We ran DFT-PBEsol on B-doped wurtzite GaN with B on 8.33% of cation sites ((0001) film, -1% biaxial strain, one Ga44B4N48 SQS) (remark: not checked against measurements) and found that its longitudinal sound speed along c at open circuit is 8.25 km/s.
When wurtzite GaN co-doped with Zn (8.33% of cation sites) and Si (8.33% of cation sites) ((0001) film, +2% biaxial strain, one Ga40Zn4Si4N48 SQS) is calculated with r2SCAN+rVV10 (remark: not checked against measurements), the longitudinal sound speed along c at open circuit is 7.95 km/s.